| Compound | System | Theory | Remark | Result |
|---|---|---|---|---|
| amorphous In-Ga-Zn oxide (In:Ga:Zn = 1:3:2) | O atom (neighbours Ga at 1.85 Å (which has 4 O), Ga at 2.13 Å (5 O), In at 2.22 Å (4 O), In at 2.61 Å (4 O); 2.95 Å from the defect) at an O vacancy with one H 2.4 Å away (charge 0; as H on metal; the missing O was bonded to 2 In, 1 Ga and 1 Zn; the metals nearest to the vacant site are In at 2.0 Å, In at 2.1 Å, Ga at 2.2 Å, Zn at 2.5 Å and Zn at 3.6 Å) | r²SCAN | not checked against measurements; a learned potential made the glass; this form is never the stable one in HSE06 | A_iso(¹⁷O) -134 MHz; ¹⁷O hyperfine tensor eigenvalue closest to zero -121 MHz; intermediate-magnitude ¹⁷O A-tensor principal component -122 MHz; ¹⁷O hyperfine principal value (largest in magnitude) -160 MHz |
| a shorted capacitor of wurtzite GaN (0001) between Nb(110) electrodes | 8 cation planes thick, bcc Nb strained to fit the film, single domain, planes counted from the interface that the polarization points away from | r²SCAN+rVV10 | not checked against measurements; an electrode reconstructed; an interface reacted | mean Bader charge per cation in cation plane 1 0.84 e; mean Bader charge per cation in cation plane 2 1.62 e; mean Bader charge per cation in cation plane 3 1.62 e; mean Bader charge per cation in cation plane 4 1.62 e; mean Bader charge per cation in cation plane 5 1.62 e; mean Bader charge per cation in cation plane 6 1.62 e |